DFT results

r²SCAN gives SnAg$_2$Ca$_8$ in C2/m a Fermi-level DOS projected onto Ca 3d orbitals (per eV per Ca atom) of 0.48, a Fermi-level DOS projected onto Ag 4d orbitals (per eV per Ag atom) of 0.022, a Fermi-level DOS projected onto Sn 5s orbitals (per eV per Sn atom) of 0.010 and a Fermi-level DOS projected onto Sn 5p orbitals (per eV per Sn atom) of 0.30.
r²SCAN gives CuLa$_2$SbS$_6$ in P2$_1$/c a size of the Cu NMR quadrupolar coupling C$_Q$ of 9.64 MHz, a highest Cu NQR frequency of 5.12 MHz, an antimony electric field gradient (V$_{zz}$) of 6.46 ×10²¹ V/m², an EFG asymmetry parameter η at the Sb site of 0.20, a size of the Sb NMR quadrupolar coupling C$_Q$ of 84.9 MHz and a highest Sb NQR frequency of 25.3 MHz.
r²SCAN gives Zr3MnAl3Ge2 in P-62m a germanium electric field gradient (V$_{zz}$) of -4.78 ×10²¹ V/m², an EFG asymmetry parameter η at the Ge site of 0.05, a size of the Ge NMR quadrupolar coupling C$_Q$ of 22.6 MHz and a highest Ge NQR frequency of 3.77 MHz.
r²SCAN gives Hf$_5$MgN$_6$ in C2/m a (ρλ)_max (worst transport axis) of 16.6 ×10⁻¹⁶ Ω m².
r2SCAN+U gives Ra2MoF8 in C2/m an average Bader volume of Ra of 28.7 Å^3, an average Bader volume of Mo of 10.7 Å^3 and an average Bader volume of F of 17.0 Å^3.
r²SCAN predicts that FrF$_4$ in P2$_1$/c has an average partial charge on francium by Bader partitioning of 0.98 e and an average partial charge on fluorine by Bader partitioning of -0.24 e.
r²SCAN predicts that Al$_2$CaGe$_2$O$_8$ in P$\bar{3}$ has an average partial charge on calcium by Bader partitioning of 1.68 e, an average partial charge on aluminum by Bader partitioning of 2.57 e, an average partial charge on germanium by Bader partitioning of 2.51 e and an average partial charge on oxygen by Bader partitioning of -1.48 e.
r²SCAN gives BiIn$_2$Zn$_2$ in P4/mbm a (ρλ)_max (worst transport axis) of 12.3 ×10⁻¹⁶ Ω m².
r2SCAN+rVV10 gives C$_{24}$H$_{18}$N$_6$ in P$\bar{1}$ an electron effective mass for density of states calculations of 2.1 m_0, a N$_c$ at 300 K of 7.5e+19 cm^-3, a spacing of the two lowest CBs of 2.57 eV, a valence-band hole effective mass of 2.1 m_0, a hole DOS mass m$_{dh}$ of 3.4 m_0 and an effective density of states in the valence band at 300 K of 1.6e+20 cm^-3.
r²SCAN predicts that AlAg$_2$Y$_2$ in Immm has a plasma energy of 4.09 eV, an rms band velocity at the Fermi level of 4.61 ×10⁵ m/s, a ρλ of 14.5 ×10⁻¹⁶ Ω m², a minimum plasma frequency of 3.70 eV, a largest intraband plasma frequency of 4.48 eV and a resistivity–mean free path product along the best axis of 12.6 ×10⁻¹⁶ Ω m².
r²SCAN predicts that Ti$_4$GeC$_2$As in P$\bar{6}$m2 has an ε″ (interband, 0.5 eV) of 51, an ε″ (interband, 0.75 eV) of 34, an ε″ (interband, 1 eV) of 27, an ε″ (interband, 1.25 eV) of 29, an ε″ (interband, 1.5 eV) of 28 and an ε″ (interband, 2 eV) of 16.
r2SCAN+rVV10 predicts that Bi$_2$In$_2$Pd$_3$ in R$\bar{3}$m has a normalized first moment of the occupied Bi 6s projected density of states about E$_F$ of -10.64 eV, a number of electrons in occupied 6p states per Bi atom of 3.0 and a normalized first moment of the occupied Bi 6p projected density of states about E$_F$ of -2.95 eV.
r2SCAN+rVV10 gives C9H12Br2CuN4O3 in P-1 a VB1–VB2 splitting in the spin channel of the VBM of 0.16 eV.
r²SCAN predicts that Hf4GeP in P4/mcc has an enthalpy of formation of -0.9 eV per atom.
r²SCAN gives Li4SrCaSi2O8 in Pbcm an E$_{hull}$ of 0.0 meV per atom, an atomisation energy per atom of 5.55 eV per atom and a density ρ of 3.26 g/cm3.
r²SCAN predicts that ZnIn2GeO6 in R3 has an elastic stiffness constant C$_{15}$ of -2.6 GPa.
r²SCAN predicts that ZnAu$_2$Ni in Fm$\bar{3}$m has a number of electrons in occupied 3d states per Ni atom of 9.0, a normalized first moment of the occupied Ni 3d projected density of states about E$_F$ of -1.08 eV, a number of electrons in occupied 5d states per Au atom of 9.8, a normalized first moment of the occupied Au 5d projected density of states about E$_F$ of -4.92 eV, a number of electrons in occupied 3d states per Zn atom of 10 and a normalized first moment of the occupied Zn 3d projected density of states about E$_F$ of -7.74 eV.
r2SCAN+U gives Ti$_8$LiO$_{16}$ in P1 an enthalpy of formation of -3.2 eV per atom.
r2SCAN+rVV10 gives CdS in R3m a basal-plane hole effective mass of 1.1 m_0 and a m$_h$* along c of 1.3 m_0. Measurements on CdS (wurtzite, P63mc) find a hole mass of 0.7 m_e (in the basal plane, heavy hole) and a hole mass of 0.81 m_e (along c, B valence band).
r²SCAN predicts that Y2MnFe2 in Pmmn has a Fermi-level DOS projected onto Y 4d orbitals (per eV per Y atom) of 0.51, a Fermi-level DOS projected onto Mn 3d orbitals (per eV per Mn atom) of 0.43 and a Fermi-level DOS projected onto Fe 3d orbitals (per eV per Fe atom) of 0.74.
r²SCAN gives Pd$_5$Se in C2/m a selenium electric field gradient (V$_{zz}$) of -4.79 ×10²¹ V/m² and an EFG asymmetry parameter η at the Se site of 0.17.
r²SCAN predicts that Pd$_8$P$_2$S in C2/m has a number of electrons in occupied 4d states per Pd atom of 9.2, a normalized first moment of the occupied Pd 4d projected density of states about E$_F$ of -3.16 eV, a number of electrons in occupied 3p states per P atom of 3.4, a normalized first moment of the occupied P 3p projected density of states about E$_F$ of -5.61 eV, a number of electrons in occupied 3p states per S atom of 4.4 and a normalized first moment of the occupied S 3p projected density of states about E$_F$ of -5.33 eV.
r²SCAN gives TaPt5Cu2 in I4/mmm an enthalpy of formation of -0.5 eV per atom.
r²SCAN gives Pd4Pt3Cu2 in C2/m a number of electrons in occupied 4d states per Pd atom of 9.3, a normalized first moment of the occupied Pd 4d projected density of states about E$_F$ of -2.79 eV, a number of electrons in occupied 5d states per Pt atom of 9.0, a normalized first moment of the occupied Pt 5d projected density of states about E$_F$ of -3.10 eV, a number of electrons in occupied 3d states per Cu atom of 9.7 and a normalized first moment of the occupied Cu 3d projected density of states about E$_F$ of -2.18 eV.